First-principles data

At the DFT (PBEsol) level, Pd2Au3Cd2Si3 [P2/m] shows an average Cd-site bond length (10 nearest neighbors) of 2.918 Å.